Ca$_2$ScPt$_7$P$_3$ (space group I-4m2, No. 119), V$_{\mathrm{P}}$ (q = 0) defect (4-fold site), 26-atom cell, from the pure elements
functional: MACE-MPA-0 (machine-learned potential)
E$_{form}$: 2.76 eV

Ni2AuIn (space group P4/mmm), neutral Ni vacancy, 32-atom cell, from the pure elements
functional: WC
remark: doubtful: it includes the strain energy of another functional's geometry
E$_{form}$: 0.54 eV

ordered Ga$_{0.5}$Al$_{0.5}$P (space group P2$_1$/m, No. 11), P$_{\mathrm{Ga}}$ (q = 0) defect, 32-atom cell, from the pure elements
functional: r2SCAN+D4
remark: doubtful: it includes the strain energy of another functional's geometry
E$_{form}$: 2.09 eV

Ta$_5$C$_2$N$_3$ (space group P-6m2, No. 187), V$_{\mathrm{N}}$ (q = 0) defect (site 2 of 2), 40-atom cell, from the pure elements
functional: SevenNet-0 (machine-learned potential)
E$_{form}$: 3.23 eV

CrMnRh$_6$ (space group P-6m2, No. 187), V$_{\mathrm{Rh}}$ (q = 0) defect (site 2 of 2), 24-atom cell, from the pure elements
functional: r2SCAN
E$_{form}$: 1.70 eV

CaMg$_6$ZnO$_8$ (space group P4/mmm, No. 123), Li$_{\mathrm{i}}$ (q = 0) defect, 32-atom cell, from the pure elements
functional: r2SCAN
E$_{form}$: 3.83 eV

Ba3In2O4S2 (space group I4/mmm), neutral S vacancy, 33-atom cell, from the pure elements
functional: r2SCAN
E$_{form}$: 2.71 eV

HfZrCS (space group R3m, No. 160), Zr$_{\mathrm{Hf}}$ (q = 0) defect, 28-atom cell, from the pure elements
functional: PBEsol
E$_{form}$: -0.05 eV

TiCu2Ge (space group P4/mmm), neutral Cu vacancy, 32-atom cell, from the pure elements
functional: r2SCAN+D3(BJ)-ATM
E$_{form}$: 1.03 eV

HfIr$_6$Si$_4$ (space group P-6m2, No. 187), V$_{\mathrm{Ir}}$ (q = 0) defect (12-fold site), 33-atom cell, from the pure elements
functional: r2SCAN
E$_{form}$: 1.63 eV

Sc$_2$In$_2$GaN$_5$ (space group R-3m, No. 166), V$_{\mathrm{N}}$ (q = 0) defect (next to 6 In), 30-atom cell, from the pure elements
functional: HSE06
remark: doubtful: it includes the strain energy of another functional's geometry
E$_{form}$: 2.40 eV

MgZn3SeTe3 (space group Pmm2), neutral Mg interstitial, 32-atom cell, from the pure elements
functional: r2SCAN+SOC
remark: doubtful: it includes the strain energy of another functional's geometry
E$_{form}$: 1.04 eV

TaNb$_4$Ge$_3$ (space group C2/c, No. 15), Nb$_{\mathrm{Ge}}$ (q = 0) defect (next to 8 Nb and 2 Ta), 32-atom cell, from the pure elements
functional: PET-MAD-S 1.6 (machine-learned potential)
E$_{form}$: 2.29 eV

TiNb$_3$C$_2$N$_2$ (space group I4/mmm, No. 139), C$_{\mathrm{N}}$ (q = 0) defect, 32-atom cell, from the pure elements
functional: rev-vdW-DF2
remark: doubtful: it includes the strain energy of another functional's geometry
E$_{form}$: 1.30 eV

CdSe (space group R3m), neutral Cd vacancy (site 3 of 3), 24-atom cell, Se-rich
functional: MACE-MPA-0+D3(BJ) (machine-learned potential)
E$_{form}$: 1.15 eV

Pb6SSe2Te3 (space group P1), neutral Pb vacancy (next to 4 Se and 2 Te), 24-atom cell, from the pure elements
functional: PET-MAD-S 1.6 (machine-learned potential)
E$_{form}$: 1.40 eV